Calculated properties

| Compound | Symmetry | Case | Theory | Remark | E_surf [J/m^2] | measured |
|---|---|---|---|---|---|---|
| trigonal In2PAs | P3m1 | (11-20) face, 6.4-Å-thick slab | MACE-MPA-0+D3(BJ) (machine-learned potential) | - | 0.67 | - |
| body-centered cubic molybdenum | - | (111) face, 12.8-Å-thick slab | DFT (PBE) | - | 3.06 | Mo (Im-3m): mean surface energy 1.96 J/m² (solid at melting point) |
| tetragonal ditantalum silicide | I4/mcm | (101) face, 5.9-Å-thick slab | DFT (PBE) | - | 2.58 | - |
| SrZrBi2 | R-3m | (11-20) surface, 4.3 Å film | PET-OMat-S (machine-learned potential) | - | 0.47 | - |
| monoclinic ZrO2 | P21/c | (010) surface, 7.9 Å film | RPBE | doubtful: it includes the strain energy of another functional's geometry | 2.07 | ZrO2 (monoclinic, P21/c): mean surface energy 1.9 J/m² (surface enthalpy, derived from calorimetric data) |
| tetragonal GePb2 | I-4m2 | (100) face, 7.0-Å-thick slab | r2SCAN meta-GGA | doubtful: it includes the strain energy of another functional's geometry | 0.42 | - |
| ScInN2 | Pmmn | (010) surface, 6.9 Å film | DFT (PBE) | - | 0.96 | - |
| monoclinic In2AlAs3 | Cc | (010) face, 12.8-Å-thick slab | DFT (PBE) | - | 0.56 | - |
| hexagonal YAgPb | P-62m | (10-10) face, 13.1-Å-thick slab | DFT (PBE) | - | 1.02 | - |
| Li9Al4 | P-1 | (100) surface, 4.3 Å film | PET-MAD-S 1.6 (machine-learned potential) | - | 0.79 | - |
| wurtzite magnesium telluride | - | (11-20) face, 9.2-Å-thick slab | r2SCAN meta-GGA | doubtful: it includes the strain energy of another functional's geometry | 0.35 | - |
| orthorhombic SrAg2 | Imma | (110) face, 6.2-Å-thick slab | PBE+D3(BJ) | doubtful: it includes the strain energy of another functional's geometry | 0.98 | - |